formula, case, method, remark, result
HCO adsorbed on the Ru(10-15) surface with 1.8 preadsorbed Cp ligands per nm², slab area 1.69 × 10⁻¹⁴ cm² per cell, rev-vdW-DF2, this method missed its lab check on clean surfaces, "ΔE_f (vs. CH4(g), H2O(g), H2(g)) 0.71 eV"
interstitial O in a-InGaZnO4 cooled at a rate of 270 K ps⁻¹, "at a site where it rests at charge 0 as a peroxide ion, with O bonded to Ga at 1.84 Å, Zn at 2.01 Å, and O bonded to In at 2.13 Å, Fermi level at the conduction band minimum, against ½O2", HSE06, "a learned potential made the glass; not checked against measurements, and a related check on crystals missed; one site in one model", formation energy of the defect in the -2 charge state -1.17 eV
Al(CH3)2 adsorbed on Al-terminated θ-CuAl2(001) precovered with 3.8 (Cp) per nm², 1.83 nm² cell, RPBE//rev-vdW-DF2, the same calculation in rev-vdW-DF2 missed its lab check on clean surfaces; the surface itself rearranges; an adsorbed state may be short-lived; the search may have missed a lower arrangement of the layer, formation energy w.r.t. Al(s) + CH4(g) + H2(g) 2.48 eV
Al_Si near the SiO2/Al0.25Ga0.75N polar-face interfaces, "1.7 Å into the amorphous SiO2 from interface 1, the metal face, (0001), of Al0.25Ga0.75N against SiO2, at a site bonded to 4 O, Fermi level at the VBM of Al0.25Ga0.75N, against fcc Al and Si", HISS, one site in one model; a hybrid's energy for a metal is a doubtful reference; not checked against measurements, "formation energy, charge state +1 1.41 eV; formation energy, charge state 0 2.48 eV; formation energy, charge state -1 3.74 eV"
Sc(Me-amd)Cp adsorbed on Sc/Si-terminated ScSi(010) (axes c < a < b), "Me-amd: N,N'-dimethylacetamidinate", optB88-vdW//rev-vdW-DF2, the same calculation in rev-vdW-DF2 missed its lab check, "formation energy relative to Sc(s), CH4(g), NH3(g) and H2(g) 4.82 eV"
Zn on Si's site near the interface of amorphous SiO2 on amorphous InGaZnO4, "1.0 Å into the amorphous SiO2 from interface 1, at a site bonded to 4 O, Fermi level at the VBM of amorphous InGaZnO4, against hcp Zn and Si", HISS, one site in one model; a hybrid's energy for a metal is a doubtful reference; not checked against measurements, "formation energy, charge state -1 10.84 eV"
oxygen vacancy near the HfO2/GaN(0001) interface, "0.8 Å into the amorphous HfO2 from interface 1, the Ga face, (0001), of GaN against HfO2, at a site bonded to 1 Ga + 2 Hf, Fermi level at the VBM of GaN, against O2 molecules", HISS, one site in one model; not checked against measurements, "formation energy, charge state -1 10.16 eV; formation energy, charge state -2 14.97 eV"
Si on C's site near the interface of nitrided SiO2 on the polar faces of 4H-SiC, "5.8 Å into the 4H-SiC from interface 2, the C face, (000-1), of 4H-SiC against nitrided SiO2, at a site bonded to 4 Si, Fermi level at the VBM of 4H-SiC, against Si and graphite", HSE06, one site in one model; not checked against measurements, "formation energy, charge state +2 4.29 eV; formation energy, charge state +1 4.05 eV; formation energy, charge state 0 4.38 eV"
adsorbed H atom on the Si-terminated Mo3Si(110) surface precovered with 6.7 I atoms/nm², slab area 1.35 × 10⁻¹⁴ cm² per cell, optB88-vdW//rev-vdW-DF2, the same calculation in rev-vdW-DF2 missed its lab check on clean surfaces, formation energy referenced to gas-phase H2 0.01 eV; coverage-induced change in adsorption energy from the clean surface (positive if weaker) 0.03 eV
an Al vacancy near the interface of pseudomorphic Al0.25Ga0.75N on GaN(0001), "4.2 Å into the Al0.25Ga0.75N from interface 1, the Ga face, (0001), of GaN against Al0.25Ga0.75N, at a site bonded to 4 N, Fermi level at the VBM of GaN, against fcc Al", r2SCAN, one site in one model; the defect moves or rebonds away from this site; not checked against measurements, "formation energy, charge state +4 9.30 eV; formation energy, charge state +3 8.88 eV; formation energy, charge state +2 9.23 eV"
CHC(O)O adsorbed on Rh(100), -, rev-vdW-DF2, this method missed its lab check, "ΔE_f (vs. CH4(g), H2O(g), H2(g)) 2.52 eV"
Ni(cyclo[CCHCHCHCH])(NO)* on Al-terminated NiAl(100), -, rev-vdW-DF2, "this method missed its lab check; an adsorbate's ring lies on the surface, and has nearly left its metal; some starts fell apart, so it may be short-lived", "ΔE_f (vs. Ni(s), CH4(g), NH3(g), H2O(g), H2(g)) 5.62 eV"